crystal & symmetry & theory & second-order elastic constant C33 [GPa] & second-order elastic constant C44 [GPa] & second-order elastic constant C66 [GPa] \\
\hline
C15 yttrium dialuminide & - & BLYP & 149 & 43.9 & 43.9 \\
cadmium monoantimonide (CdSb) & Pbca, #61 & HSE06+D3 & 84.9 & 15.2 & 26.4 \\